First-principles data

| Crystal | Symmetry | Theory | Density [g/cm³] | Mean distance to the nearest neighbour [Å] | Lattice constant a [Å] | Lattice constant b [Å] | Lattice constant c [Å] | Mean distance from Y to its 4 nearest neighbours [Å] |
|---|---|---|---|---|---|---|---|---|
| Y3NbO7 | Cmcm | GGA-PBEsol | 5.564 | 2.077 | 10.48 | 7.233 | 7.424 | 2.271 |